DFT results

1. InAl2GaTeSe3 (No. 8): HSE06+D3(BJ) volume 26.3 Å³/atom
2. BaPd2Sn2 (C2/m), +2.4% uniaxial strain along [100], other dimensions held: MACE-MPA-0 (machine-learned potential) lowest optical phonon at the zone centre (negative if imaginary) 54.10 cm⁻¹
3. TiNiCo5 (No. 123): GGA-PBEsol volume 11.8 Å³/atom
4. Ba5In (No. 123), +2.4% biaxial strain in the (100) plane: HSE12 density of states within about 0.2 eV of the Fermi level 1.038 states/eV per atom, energy relative to the unstrained cell 5.351 meV/atom, mean in-plane stress, positive in tension 0.585 GPa
5. Ba2ZrTiO6 (No. 225): MACE-MPA-0 (machine-learned potential) formation energy -3.30 eV/atom
6. Ga3AlP2N2 (Pm): GGA-PBEsol bulk modulus 122 GPa
7. Ba2CaC3N6 (C2/m): GGA-PBEsol mean distance from Ca to its 6 nearest neighbours 2.468 Å, mean distance from Ba to its 6 nearest neighbours 2.769 Å
8. Hf3ZrCN3 (No. 25): HSE06 hybrid DFT (remark: doubtful: it includes the strain energy of another functional's geometry) formation energy -1.65 eV/atom